First-principles data

Crystal & Symmetry & Functional & Result \\
\hline
Ni₆W₇ & #166 & r2SCAN & modulus of rigidity (G) 75 GPa; Young modulus 207 GPa \\
NbMnLaCaO₆ & #7 & HSE06 & computed minimum direct band gap 3.30 eV; computed band gap in the presence of spin-orbit coupling 3.27 eV \\